At the PET-OMat-S+D3(BJ) (machine-learned potential) level, monoclinic CuAlCl$_{4}$ (copper aluminum chloride) [P2/m] (-1.2% [100] uniaxial strain) shows an energy relative to the unstrained cell of 0.275 meV/atom and a uniaxial stress, positive in tension of -0.371 GPa.
At the PBE level, NaLiClBr [R3m] shows a lattice constant a of 3.950 Å, a lattice constant c of 19.56 Å, a density of 2.738 g/cm³, a mean distance to the nearest neighbour of 2.743 Å, a shortest distance from Na to its first shell of neighbours of 2.817 Å and a longest distance from Na to its first shell of neighbours of 2.956 Å.
At the PBE level, orthorhombic perovskite NbKO$_{3}$ (Amm2 starting geometry) shows a lattice constant a of 3.983 Å, a lattice constant b of 5.789 Å, a lattice constant c of 5.823 Å, a density of 4.452 g/cm³, a mean distance to the nearest neighbour of 2.077 Å and a shortest distance from Nb to another atom of 1.872 Å. In the lab, NbKO3 (Amm2) shows a = 4.007 Å (perovskite, on the paper's own axes) and a density of 4.617 g/cm³ (orthorhombic).
According to EAM (force field), orthorhombic Fe$_{5}$Co$_{4}$Ni intermetallic [Cmmm] (+0.8% (001) biaxial strain) has a volume of 11.4 Å³/atom.
According to RPBE, orthorhombic FeRuP (iron ruthenium phosphide) [Amm2] (at the lattice parameters of FeCoP) has a net magnetic moment of 0.47 μB/atom.
At the PBEsol level, hexagonal NbSn intermetallic [P6$_{3}$mc] shows a volume of 25.2 Å³/atom.
At the PBEsol level, AlN (aluminum nitride) shows a calculated smallest direct gap of 3.981 eV. Experiment gives it a band gap of 5.9 eV (hexagonal, 293 K).
At the vdW-DF-cx level, 3C-SiC [F$\bar{4}$3m] (-1.5% [001] uniaxial strain) shows a hole mass (harmonic mean over directions) of 0.500 m_e, an energy relative to the unstrained cell of 2.345 meV/atom and a uniaxial stress, positive in tension of -4.641 GPa. Measurements on unstrained SiC (3C, F-43m) find a hole mass of 0.45 m_e.